DFT results

isolated neutral C–Sn atom pair, lowest state found, impact parameter b = 0, vs. E$_{cm}$ by scalar-relativistic MP2 (remark: not checked against measurements) → apsis of the collision at 1 eV 1.516 angstrom, apsis of the collision at 3 eV 1.445 angstrom, apsis of the collision at 10 eV 1.298 angstrom, apsis of the collision at 30 eV 1.099 angstrom, apsis of the collision at 100 eV 0.846 angstrom, apsis of the collision at 300 eV 0.634 angstrom
H$_{2}$Se-adsorbed hydroxylated m-ZrO$_{2}$ (-111) surface, 4.5 bridging OH groups/nm², 0.75 intact molecules per nm² by HSE06-D3//r2SCAN+rVV10 (remark: not checked against measurements; at best metastable, as a reacted form is lower in r2SCAN+rVV10) → binding energy to the surface (negative if bound) -0.79 eV
a 6-atom W cluster on α-cristobalite SiO2(101) with 4.9 F per nm², lowest form found, unreacted with the surface by DFT (PBEsol) (remark: the same calculation in r2SCAN+rVV10 missed its lab check; a much lower form may have been missed; rests on an intact structure that is metastable against reacting with the surface) → splitting energy into 4-atom + 2-atom adsorbed clusters 8.32 eV
NF$_{3}$ on Si$_{0.5}$Ge$_{0.5}$(100)-(2×1):Cl, one Cl on every dimer atom, 0.82 intact molecules per nm² by HSE06-D3//r2SCAN+rVV10 (remark: not checked against measurements; one random arrangement of the alloy; at best metastable, as a reacted form is lower in r2SCAN+rVV10) → binding energy to the surface (negative if bound) -0.11 eV
the reaction Ni(tmeda)Cl* → NiCl* + tmeda* on Al/Ni-terminated NiAl(110), tmeda: tetramethylethylenediamine by RPBE//rev-vdW-DF2 (remark: this method puts whole depositions too far uphill) → surface reaction energy ΔE, each adsorbate in its own cell 0.32 eV
t-Hf$_{0.5}$Zr$_{0.5}$O$_{2}$ (110) slab in vacuum (P42/nmc, 6 cation layers), indexing cell 3.6 × 3.6 × 5.2 Å, alternate-plane Hf/Zr order, substitution per face: 2 NH for O per 26 Å² by r2SCAN on r2SCAN+rVV10 geometries (remark: not checked against measurements) → ΔE$_{bulk}$ of the parent phase relative to the m-phase (P21/c) 114.1 meV per cation
tetragonal (P42/nmc) HfO2 with Ba on 3.12% of the cation sites and compensating vacancies on 1.56% of the O sites, clamped to the polar phase's (001) plane at -2% biaxial strain, in its own lowest orientation, one quasi-random Hf31BaO63 cell by HSE06 on r2SCAN+rVV10 geometries (remark: not checked against measurements; the tetragonal cell is distorted, and is tetragonal only on average) → calculated band gap E$_{g}$ (counting any defect levels) 5.81 eV
interstitial H in the near-interface region of the Al$_{2}$O$_{3}$/GaN(0001) system, depth 5.1 Å in GaN from interface 2 (N-polar (000-1) GaN/Al$_{2}$O$_{3}$), q = +1: bonded to 1 N, q = -1: bonded to 3 Ga by HSE06 hybrid DFT (remark: one site in one model; this method missed its lab check) → effective correlation energy U (negative for negative-U behavior), charge state 0 -1.85 eV
freestanding (11-20)-oriented α-Al$_{2}$O$_{3}$ (corundum structure, R-3c) film 6 cation layers thick, indexed in a 4.8 × 4.8 × 13.0 Å basis, double-sided H$_{2}$O adsorption, 4 per side per 36 Å² cell by r2SCAN+rVV10 (remark: not checked against measurements; some molecules are loosely bound and turn easily; sensitive to the arrangement of H; the k-mesh can miss a band edge) → ionization energy of the surface with the higher vacuum level 6.54 eV, lower of the two faces' vacuum levels minus the valence band edge energy 6.01 eV, E$_{EA}$ on the high-vacuum-level side of the film 1.27 eV, electron affinity of the surface with the lower vacuum level 0.75 eV, calculated band gap E$_{g}$ (counting any surface states) 5.27 eV
hexagonal gallium nitride, copper on the gallium site, spin magnetic moments of 3 and 2 μB in charge states +1 and 0, respectively by r2SCAN meta-GGA → configuration coordinate displacement ΔQ for the +1/0 transition 1.14 amu^½ Å, largest atomic displacement between the +1 and 0 charge states 0.07 angstrom
gas-phase dissociative electron attachment e⁻ + GeH2(iBu) → GeH2⁻ + iBu by PBE0-D3(BJ)//ωB97X-D3(BJ) (remark: not checked against measurements) → E$_{th}$ (thermochemical, 0 K) 0.95 eV
C (carbon) in Fd-3m, stretched along [211], otherwise unconstrained by r2SCAN meta-GGA → transverse strain ε$_{⊥}$ orthogonal to [01-1] and the load under an applied tensile strain of 15% -0.5 %
MoSi$_{2}$ (molybdenum disilicide) in I4/mmm, (110) surface, C11b, 15.8 Å slab model, (1×1) relaxed, interlayer d = 2.26 Å at the cleavage plane, Mo and Si in both terminating layers, Mo at 0.07 Å under the highest surface atom by r2SCAN meta-GGA → outward relaxation relative to the bulk-terminated position -0.09 angstrom, lateral displacement relative to the bulk-terminated position 0.00 angstrom, Bader charge 0.09 e, shortest Mo-Si interatomic distance 2.508 angstrom
gas-phase dissociation Mo(OMe) → Mo + OCH3 by CCSD(T)//ωB97X-D3(BJ) (remark: not checked against measurements) → bond cleavage energy at 0 K 3.06 eV
bare (0001)-oriented cobalt surface, surface Co atom (bonded to 9 Co, and to N of the adsorbate; 0.2 Å above the adsorbate-free surface's top heavy atom; one of 2 alike) beside the adsorbed product of the step SiMe3* → SiMe2* + Me* (earlier: SiMe3(NMe2) dissociates at its bond to NMe2), surface coverage 1.19 nm⁻² by r2SCAN+rVV10 (remark: the product may have lower forms) → Co-Co bond length (min) 2.45 angstrom, d$_{max}$(Co–Co) 2.56 angstrom, surface–adsorbate Co–N bond length 2.02 angstrom
gas-phase dissociative electron attachment e⁻ + HfH(NMe2)3 → Hf(NMe2)3⁻ + H by r2SCAN-D4//ωB97X-D3(BJ) (remark: not checked against measurements) → E$_{th}$ (thermochemical, 0 K) 3.35 eV